Computed values

| crystal | symmetry | system | method | remark | max. atomic spin moment ms [Bohr magnetons] | experiment |
|---|---|---|---|---|---|---|
| Mn2RuC6N6 | P-31m | - | WC | not the ground state | 4.143 | - |
| NaTlFe2Te4 | C2 | - | mTASK | - | 3.421 | - |
| MnTe | Cmc2_1 | +1.6% axial strain in the [100] direction | LDA | - | 4.479 | unstrained MnTe (NiAs type, P63/mmc): ordered moment 5 μB (for Mn) |
| K2NiO2S2Sr2 | I4/mmm | in the Sr2K2NiO2Se2 lattice | PBEsol+U | - | 1.781 | - |